{"formula": "(110) Cu5Ta surface", "sg": "P4/mmm", "case": "t_film = 3.8 Å", "xc": "r2SCAN+D3(BJ)-ATM+SOC", "density of states N(E) averaged over approximately EF ± 0.2 eV [states/eV per atom]": 0.661}
{"formula": "(10-10) Zn2Ni2Ge surface", "sg": "P-3m1", "case": "t_film = 13.6 Å", "xc": "DFT (PBEsol)", "density of states N(E) averaged over approximately EF ± 0.2 eV [states/eV per atom]": 0.456}
{"formula": "(11-20) GaCuNiLa surface", "sg": "R3m", "case": "t_film = 8.4 Å", "xc": "r2SCAN+rVV10", "density of states N(E) averaged over approximately EF ± 0.2 eV [states/eV per atom]": 0.727}
{"formula": "(100) Sn2Pd2Y surface", "sg": "P4/nmm", "case": "t_film = 8.8 Å", "xc": "SG4", "density of states N(E) averaged over approximately EF ± 0.2 eV [states/eV per atom]": 0.567}
{"formula": "IrCo4Ni2", "sg": "R3m", "case": "(11-20) surface, 5.1 Å film", "xc": "r2SCAN meta-GGA", "density of states N(E) averaged over approximately EF ± 0.2 eV [states/eV per atom]": 0.808, "spin polarisation of the electronic states near the Fermi level [%]": -55.03, "highest spin moment of any atom [μB]": 2.126}
{"formula": "(110) AlZr3N surface", "sg": "Cmcm", "case": "t_film = 12.8 Å", "xc": "WC", "density of states N(E) averaged over approximately EF ± 0.2 eV [states/eV per atom]": 0.777}
{"formula": "(100) CuTi5 surface", "sg": "Cmmm", "case": "t_film = 4.0 Å", "xc": "DFT (PBEsol)", "density of states N(E) averaged over approximately EF ± 0.2 eV [states/eV per atom]": 1.518}
{"formula": "(11-20) AlRhCa2 surface", "sg": "R3m", "case": "t_film = 4.2 Å", "xc": "r2SCAN meta-GGA", "remark": "doubtful", "density of states N(E) averaged over approximately EF ± 0.2 eV [states/eV per atom]": 0.656}
{"formula": "Au2PdMg4", "case": "(0001) surface slab, ~15 Å thick, indexed on the ordered crystal's axes, outermost Mg replaced by Al", "xc": "rev-vdW-DF2", "density of states N(E) averaged over approximately EF ± 0.2 eV [states/eV per atom]": 0.311}
{"formula": "(001) InCu2Pd8 surface", "sg": "C2/m", "case": "t_film = 11.8 Å", "xc": "HSEsol", "density of states N(E) averaged over approximately EF ± 0.2 eV [states/eV per atom]": 0.453}
{"formula": "PdRh4Mg5", "sg": "P4/mmm", "xc": "DFT (PBEsol)", "density of states N(E) averaged over approximately EF ± 0.2 eV [states/eV per atom]": 0.516, "Hill-averaged shear modulus GH [GPa]": 60.98, "isotropic Young's modulus in the Voigt–Reuss–Hill (VRH) scheme [GPa]": 157.2, "C11 [GPa]": 181.0, "C12 [GPa]": 96.53, "C13 [GPa]": 96.08}
{"formula": "(101) GaZnZr4 surface", "sg": "P4/mcc", "case": "t_film = 6.1 Å", "xc": "r2SCAN+SOC", "density of states N(E) averaged over approximately EF ± 0.2 eV [states/eV per atom]": 1.105}
{"formula": "(10-10) Ga2VZr6 surface", "sg": "P-62m", "case": "t_film = 13.0 Å", "xc": "r2SCAN meta-GGA", "density of states N(E) averaged over approximately EF ± 0.2 eV [states/eV per atom]": 0.938}
{"formula": "Y4ScSb5", "case": "(100) film, about 14 Å thick ({310} on the underlying cubic axes), with Lu for the outermost Y", "xc": "rev-vdW-DF2", "density of states N(E) averaged over approximately EF ± 0.2 eV [states/eV per atom]": 0.179}
{"formula": "Zr2PdNi2", "case": "(100) film, about 10 Å thick (on the ordered crystal's own axes), with Cu for the outermost Ni", "xc": "DFT (PBEsol)", "density of states N(E) averaged over approximately EF ± 0.2 eV [states/eV per atom]": 0.757}
{"formula": "Ni3Sn", "sg": "Pmmn", "case": "(001) surface, 9.0 Å film", "xc": "DFT (PBEsol)", "density of states N(E) averaged over approximately EF ± 0.2 eV [states/eV per atom]": 0.989}
{"formula": "(001) AlLaGe2 surface", "sg": "Cmcm", "case": "t_film = 11.8 Å", "xc": "BEEF-vdW", "density of states N(E) averaged over approximately EF ± 0.2 eV [states/eV per atom]": 0.448}
{"formula": "CrTi4N5", "sg": "I4/mmm", "xc": "DFT-LDA", "remark": "not the ground state", "density of states N(E) averaged over approximately EF ± 0.2 eV [states/eV per atom]": 0.641, "highest spin moment of any atom [μB]": 0.000}
{"formula": "Hf2Nb2Zn", "sg": "I4/mmm", "case": "(110) surface, 7.0 Å film", "xc": "optPBE-vdW", "density of states N(E) averaged over approximately EF ± 0.2 eV [states/eV per atom]": 1.152}
{"formula": "(11-20) Al2GdSi2 surface", "sg": "P-3m1", "case": "t_film = 6.3 Å", "xc": "r2SCAN+SOC", "density of states N(E) averaged over approximately EF ± 0.2 eV [states/eV per atom]": 0.272, "highest spin moment of any atom [μB]": 6.870, "magnitude of the largest atomic orbital magnetic moment [μB]": 0.007}
{"formula": "(100) Cu8Si surface", "sg": "I4/mmm", "case": "t_film = 15.0 Å", "xc": "DFT-LDA", "density of states N(E) averaged over approximately EF ± 0.2 eV [states/eV per atom]": 0.286}
{"formula": "(001) Nb2ScO6 surface", "sg": "P2_1/c", "case": "t_film = 8.5 Å", "xc": "HSE06 hybrid DFT", "density of states N(E) averaged over approximately EF ± 0.2 eV [states/eV per atom]": 0.122}
{"formula": "Ti3MoRu2", "sg": "P4/mmm", "case": "(101) surface, 11.6 Å film", "xc": "BLYP", "density of states N(E) averaged over approximately EF ± 0.2 eV [states/eV per atom]": 0.678}
{"formula": "RuBa2NaO6", "case": "(110) surface slab, thickness ~12 Å, N replacing the outermost O atoms", "xc": "DFT (PBEsol)", "density of states N(E) averaged over approximately EF ± 0.2 eV [states/eV per atom]": 0.472, "spin polarisation of the electronic states near the Fermi level [%]": -48.41, "highest spin moment of any atom [μB]": 0.219}